Simulation summary

Within r2SCAN, B6P (space group R-3m) (+2.4% equibiaxial strain in (0001)) is found to have a volume of 9.1 Å³ per atom.

Within r2SCAN, Sc2Si (space group P63/mmc) is found to have a computed band gap of 0.00 eV.

hexagonal WC (space group P-6m2) (at a pressure of 7.5 GPa) was studied in r2SCAN, where its lowest optical phonon at the zone centre (negative if imaginary) equals 593.3 cm⁻¹, its resistivity from phonons at 300 K (in the basal plane) equals 11.66 μΩ cm, its resistivity from phonons at 300 K (along c) equals 11.53 μΩ cm, its electron-phonon coupling constant λ equals 0.154 and its electrons' mean free path at 300 K equals 26.76 nm. As measured, WC (P-6m2) at ambient pressure has a resistivity of 19.2 μΩ cm (printed as conductivity). As measured, WC (WC type, P-6m2) at ambient pressure has a resistivity of 19.2 μΩ cm.

w-BN (space group P63mc) (-3.6% biaxial strain in the (10-10) plane) was studied in PBEsol, where its lattice constant c equals 4.053 Å, its density equals 3.738 g/cm³, its mean distance to the nearest neighbour equals 1.521 Å, its shortest distance from B to its first shell of neighbours equals 1.521 Å, its longest distance from B to its first shell of neighbours equals 1.553 Å and its strain normal to the (10-10) plane equals 0.825 %. As measured, unstrained BN (wurtzite (B4), P63mc) has a = 2.55, c = 4.215 Å (X-ray powder diffraction). As measured, unstrained BN (wurtzite, P63mc) has a density of 3.47 g/cm³ (calculated from X-ray data).

Pt was studied in PBEsol, where its phonon-limited resistivity at 300 K equals 8.3 μΩ cm. Measurements on it find a resistivity of 10 μΩ cm (293 K, wire).

GaAl2As2Sb (space group I-4m2) was studied in PBE, where its electron effective mass equals 0.06 electron masses.

Within PBEsol, hcp Pb is found to have an elastic constant C13 of 33.89 GPa, an elastic constant C33 of 61.06 GPa, an elastic constant C44 of 7.52 GPa, a Poisson's ratio (Hill average) of 0.389, a longitudinal speed of sound in a polycrystal of 2.317 km/s and a transverse speed of sound in a polycrystal of 0.990 km/s. As measured, Pb (Fm-3m) has a Poisson's ratio of 0.44 (cast), a longitudinal speed of sound of 2.2 km/s (approximate) and a transverse speed of sound of 690 m/s, or 0.69 km/s (polycrystal, 293 K, isotropic, unbounded solid).

Within PET-OMat-S (machine-learned potential), half-Heusler TiNiSi (remark: without LO-TO splitting) is found to have a highest zone-center phonon of 334 cm⁻¹.